Computed values

| crystal | space group | system | functional | remark | E_f [eV] |
|---|---|---|---|---|---|
| Ca2Zn4InGa3 | P-4m2 | neutral Zn vacancy (site 3 of 3), 30-atom cell, from the pure elements | DFT-LDA | doubtful: it includes the strain energy of another functional's geometry | 0.8 |
| Ca2Au4Zn3Sn | P-4m2 | neutral Ca-on-Zn antisite (5-fold site), 30-atom cell, from the pure elements | PET-OMAD-S (machine-learned potential) | - | 0.5 |
| Ti3Pt3Ge2Si | #44 | neutral Ge antisite on the Ti site (site 1 of 2), 36-atom cell, from the pure elements | TM | doubtful: it includes the strain energy of another functional's geometry | 2.0 |
| NbW3S6Te2 | #8 | neutral missing S atom (site 2 of 6), 24-atom cell, from the pure elements | r2SCAN+D3(BJ) | - | 3.6 |
| Cd2Hg5Te7 | #119 | neutral missing Hg atom (site 3 of 3), 28-atom cell, from the pure elements | HSE | doubtful: it includes the strain energy of another functional's geometry | 2.5 |
| Ti2MoAu | #225 | neutral missing Au atom, 32-atom cell, from the pure elements | r2SCAN+SOC | doubtful: it includes the strain energy of another functional's geometry | 2.7 |
| CrIrAl2 | #225 | neutral Cr antisite on the Ir site, 32-atom cell, from the pure elements | r²SCAN | - | 2.2 |
| V5B2C | #140 | neutral interstitial B, 32-atom cell, from the pure elements | AM05 | doubtful: it includes the strain energy of another functional's geometry | 0.3 |
| Ge6C | #160 | neutral missing Ge atom (site 2 of 12), 42-atom cell, C-rich | HSE | doubtful: it includes the strain energy of another functional's geometry | 2.7 |
| Sr5Cu3 | Fmmm | neutral Cu vacancy (9-fold site), 32-atom cell, Cu-rich | SOGGA11 | doubtful: it includes the strain energy of another functional's geometry | 0.6 |
| ordered AlAs0.4Sb0.6 | #160 | neutral As antisite on the Sb site (site 2 of 3), 40-atom cell, from the pure elements | GGA-PBEsol | - | -0.6 |
| TaVMn2Ir2Al2 | #115 | neutral Ir antisite on the vanadium site, 32-atom cell, from the pure elements | optB88-vdW | doubtful: it includes the strain energy of another functional's geometry | 1.7 |
| HgI2 (mercuric iodide) | - | neutral missing Hg atom in a sheet, 24-atom cell, Hg-rich | r2SCAN+rVV10 | - | 1.5 |
| CaPS3 | - | neutral missing Ca atom in a sheet, 40-atom cell, from the pure elements | PBEsol+D3 | doubtful: it includes the strain energy of another functional's geometry | 7.0 |
| ordered Hf0.75Ti0.25N | #123 | neutral missing Hf atom (site 2 of 2), 32-atom cell, from the pure elements | GGA-PBEsol | - | 2.6 |
| CrAl | Pnma | neutral Cr vacancy (next to 8 Al and 6 Cr), 32-atom cell, Al-rich | PET-OMat-S (machine-learned potential) | - | 0.8 |
| SnGe14Si | R3m | neutral Ge vacancy (site 1 of 14), 48-atom cell, from the pure elements | r²SCAN | doubtful | 2.9 |
| MgZr2Pd9 | #123 | neutral Zr antisite on the Pd site (site 3 of 4), 24-atom cell, from the pure elements | DFT-LDA | doubtful: it includes the strain energy of another functional's geometry | 1.3 |
| AgCuF6 | #149 | neutral missing F atom, 24-atom cell, from the pure elements | r2SCAN+D4 | - | 1.7 |
| Mg3HfZr12 | #123 | neutral interstitial Hf, 32-atom cell, from the pure elements | r²SCAN | - | 4.0 |
| InAl5N3As3 | #8 | neutral missing As atom (site 1 of 3), 36-atom cell, from the pure elements | vdW-DF3-opt1 | doubtful: it includes the strain energy of another functional's geometry | 1.5 |
| NaYTl2Cl6 | #148 | neutral Tl antisite on the Y site, 40-atom cell, from the pure elements | r2SCAN-L | doubtful: it includes the strain energy of another functional's geometry | 6.9 |
| In2GaAlN4 | #38 | neutral missing N atom (next to 2 Ga and 2 In), 32-atom cell, from the pure elements | r2SCAN+D3(BJ)-ATM | doubtful: it includes the strain energy of another functional's geometry | 2.6 |
| KAs4O6Br | P6/mmm | neutral Br interstitial, 36-atom cell, from the pure elements | BLYP+D3 | doubtful: it includes the strain energy of another functional's geometry | 2.2 |
| Hf4ZnN2S | P-6m2 | neutral N vacancy, 32-atom cell, from the pure elements | r2SCAN+D3(BJ)-ATM | - | 4.2 |
| Mn2FePt2Ni7 | #65 | neutral missing Mn atom, 24-atom cell, from the pure elements | r²SCAN | - | 2.8 |
| Ti2VMo5N4 | Pmm2 | neutral N interstitial, 24-atom cell, from the pure elements | r²SCAN | - | -2.9 |
| HfZrAs2S2 | #5 | neutral H interstitial, 30-atom cell, from the pure elements | PET-OMAD-S (machine-learned potential) | - | 0.4 |
| SrPd4Si | Pmma | neutral Pd vacancy (site 1 of 3), 24-atom cell, from the pure elements | GGA-PBEsol | - | 1.6 |
| Pd2AuZn6 | P-62m | neutral Pd-on-Zn antisite (12-fold site), 27-atom cell, from the pure elements | WC | doubtful: it includes the strain energy of another functional's geometry | -0.4 |
| CoNiAs | #189 | neutral H interstitial, 27-atom cell, from the pure elements | GGA-PBEsol | - | 0.4 |
| TiSn4Se10 | #164 | neutral missing Se atom (site 5 of 5), 45-atom cell, from the pure elements | rVV10 | - | 0.9 |